| Compound | Symmetry | Method | Result |
|---|---|---|---|
| YTiP | Pnma | DFT (r2SCAN) | V$_{zz}$(P) 1.30 ×10²¹ V/m²; (V$_{xx}$ − V$_{yy}$)/V$_{zz}$ at the P site 0.89 |
| InNbOCl$_4$ | C2 | r2SCAN+rVV10 | V$_{zz}$(In) -1.02 ×10²¹ V/m²; (V$_{xx}$ − V$_{yy}$)/V$_{zz}$ at the In site 0.95; In NQCC (absolute value) 19.0 MHz; highest ν$_{NQR}$(In) 2.91 MHz; V$_{zz}$(Nb) -13.2 ×10²¹ V/m²; (V$_{xx}$ − V$_{yy}$)/V$_{zz}$ at the Nb site 0.13 |
| Li$_3$WF$_7$ | R3m | r2SCAN+U | V$_{zz}$(Li) -0.179 ×10²¹ V/m²; (V$_{xx}$ − V$_{yy}$)/V$_{zz}$ at the Li site 0.02; Li NQCC (absolute value) 0.173 MHz; highest ν$_{NQR}$(Li) 0.086 MHz; V$_{zz}$(W) 18.4 ×10²¹ V/m²; (V$_{xx}$ − V$_{yy}$)/V$_{zz}$ at the W site 0.00 |
| TiAgAl$_2$ | P4/mmm | DFT (r2SCAN) | V$_{zz}$(Al) -0.11 ×10²¹ V/m²; (V$_{xx}$ − V$_{yy}$)/V$_{zz}$ at the Al site 0.00; Al NQCC (absolute value) 0.390 MHz; highest ν$_{NQR}$(Al) 0.117 MHz |
| KUPuBr$_6$ | P$\bar{3}$1c | r2SCAN+U | V$_{zz}$(K) 0.133 ×10²¹ V/m²; (V$_{xx}$ − V$_{yy}$)/V$_{zz}$ at the K site 0.00; K NQCC (absolute value) 0.194 MHz; highest ν$_{NQR}$(K) 0.097 MHz; V$_{zz}$(Br) -7.68 ×10²¹ V/m²; (V$_{xx}$ − V$_{yy}$)/V$_{zz}$ at the Br site 0.30 |
| MgAg$_2$ | Cmcm | DFT (r2SCAN) | V$_{zz}$(Mg) -0.06 ×10²¹ V/m²; (V$_{xx}$ − V$_{yy}$)/V$_{zz}$ at the Mg site 0.27; Mg NQCC (absolute value) 0.287 MHz; highest ν$_{NQR}$(Mg) 0.085 MHz |
| CrIr$_2$Al$_8$ | Immm | DFT (r2SCAN) | V$_{zz}$(Cr) -2.62 ×10²¹ V/m²; (V$_{xx}$ − V$_{yy}$)/V$_{zz}$ at the Cr site 0.04; Cr NQCC (absolute value) 9.52 MHz; highest ν$_{NQR}$(Cr) 4.76 MHz |
| CaC2-type YbC$_2$ | - | DFT (r2SCAN) | V$_{zz}$(C) -6.51 ×10²¹ V/m²; (V$_{xx}$ − V$_{yy}$)/V$_{zz}$ at the C site 0.00 |